Calculated properties

TiZnO3 in Cmc2_1 / rigid-ion Morse (force field) (remark: doubtful: it relaxed to a cell whose proportions differ from the given one's by over 8%) / lowest Γ-point phonon frequency excluding acoustic modes (imaginary reported as negative) 65.06 cm-1
AlPdPt2 in P4/mbm / SevenNet-0 (machine-learned potential) (remark: doubtful: it relaxed to a cell whose proportions differ from the given one's by over 8%) / enthalpy of formation -0.7 eV atom⁻¹